Crystal  Symmetry  Case  Method  Remark  Result
LiNbO3-type ZnTiO3  R3c  Cr substituting for Zn, 1 in 8  HSE06  doubtful: it includes the strain energy of another functional's geometry  energy of substitution -0.35 eV
BaSrIn₄P₄  P2/m  -  LDA  -  E_form -0.65 eV per atom
gamma′-TaCo₃  -  bismuth substituting for tantalum (BiTa), site fraction 1/8  HSE06  -  energy of substitution 2.84 eV
Cd₂Zn₂Se₃Te(11-20) surface  R3m  6.3 Å thin film  r²SCAN  -  electron affinity 3.80 eV